Formula, Symmetry, Method, Lowest optical phonon at the zone centre (negative if imaginary) [cm⁻¹]
tetragonal Ti2Ir2In, P4/mbm, MACE-MPA-0 (machine-learned potential), 64.24